DFT results

compound, system, functional, remark, result
bare Mo(110) surface, "reaction Hf(NMe2)4 → C8H23HfN4* + H* (by C-H scission; Hf(NMe2)4 = tetrakis(dimethylamido)hafnium) at a full inhibitor layer of acetylacetone (enol) (bound by Hacac → C5H7O2* + ½ H2; 3.3 per nm²), less one molecule per cell,, 10 Pa gas pressure, 1.54 nm² cell", transition-state theory on r2SCAN+rVV10, "not checked against measurements; from a constrained structure, not a true saddle; with estimated vibrations", "activation energy for reaction out of the adsorbed state from the Arrhenius equation at 250 °C 0.62 eV; log10 of the prefactor of the reaction from the adsorbed state in s⁻¹ at 250 °C 9.1; base-10 logarithm of the unimolecular rate constant from the adsorbed state in s⁻¹ at 250 °C 3.1; log kb (base 10, backward reaction, s⁻¹) at 250 °C 4.4; log10 of the reactive uptake coefficient at 250 °C -9.1"
a-Al2O3 with F coverage of 7.2 nm⁻², "surface Al atom (bonded to F and 4 O, and to Cl of the adsorbate; 1.7 Å below the adsorbate-free surface's top heavy atom) beside intact adsorbed AlCl3, 0.90 nm⁻² coverage", r2SCAN on r2SCAN+rVV10 geometries, "one small patch, and a learned potential made the glass; the surface is metastable, as it has a lower form; a bond of the surface opens", initial-state Bader charge of Al (no core hole) 2.52 e; Bader charge of Al with the core hole (hole charge included) 2.91 e
"Pca2₁ HfO2 with 6.25% Nd on cation sites, compensated by vacancies on 1.56% of O sites", "(111) film, -2% biaxial strain, one Hf30Nd2O63 SQS", r2SCAN meta-GGA, not checked against measurements, unit-cell edge length a 5.227 Å; cell length b 5.030 Å; c lattice parameter 5.088 Å
gaseous Co(EtCp)2⁺, "singlet, cation of: bis(ethylcyclopentadienyl)cobalt", ωB97X-D3(BJ), -, ZPE correction 7.824 eV
gas-phase reaction GeH3Br → GeH2Br + H, -, PBE0-D3(BJ), -, bond dissociation energy at 298 K (as an enthalpy) 330.3 kJ mol⁻¹; entropy of reaction at 298 K and 1 bar 126 J/(mol K)
initially bare TiN(100) after replacing 5.6 N per nm² with O, 0.71 nm² slab cell, r2SCAN+rVV10, -, number of broken back bonds per cell 0.0
pristine Rh(111), "N atom (bonded to 2 C, and to Rh of the surface) of intact adsorbed pyridine, 1.01 nm⁻² coverage", RPBE ΔSCF on r2SCAN+rVV10 geometries, "its lab check passed, but had no case like this", "N 1s BE (vs. EF, one-point calibration to experiment) 397.78 eV"
Ru(0001) with a quarter monolayer of atomic oxygen adsorbed at hcp hollows in a (2×2) arrangement, "surface Ru atom (bonded to O and 9 Ru, and to C and Ru of the adsorbate; 1.1 Å below the adsorbate-free surface's top heavy atom; one of 2 alike) beside the adsorbed product of the step Ru(dmbd)(CO)3 → Ru(dmbd)(CO)2* + CO* (dmbd = 2,3-dimethylbutadiene), 0.99 nm⁻² coverage", r2SCAN on r2SCAN+rVV10 geometries, the product may have lower forms, initial-state Bader charge of Ru (no core hole) 0.25 e; Bader charge of Ru with the core hole (hole charge included) -0.07 e
the gas-phase dissociative electron attachment e⁻ + V(vinyl)Cl3 → V(vinyl)Cl2 + Cl⁻, -, r2SCAN-D4//ωB97X-D3(BJ), not checked against measurements, 0 K thermochemical limit for the reaction 0.00 eV
gaseous ScH2⁻, "singlet, anion of: scandium dihydride", B2GP-PLYP-D3(BJ)//ωB97X-D3(BJ), -, ΔE_elec(triplet − singlet) 0.16 eV
the reaction Ir(Me-amd)(CO)* → Ir(CO)* + Me-amd* on Si-terminated IrSi(011) (axes b < a < c), "Me-amd: N,N'-dimethylacetamidinate", rev-vdW-DF2, this method missed its lab check, "forward barrier Ea,fwd, referenced to the adsorbed reactant 0.54 eV"
Si-N bond scission by aqueous HF in Si(NH2)3-NHSiF3 (a model cluster for Si3N4), "explicit solvation by 3 further H2O, 1 mol dm⁻³ etchant, associative mechanism as an alternative to the lowest route found", r2SCAN-D4/SMD//B3LYP-D4, this method missed its lab check; ωB97M-V's Si-N barriers are far below those from measured etch rates, Gibbs free energy of activation ΔG‡ at 25 °C for the greatest climb from the reactants or any previously reached minimum 85.5 kJ mol⁻¹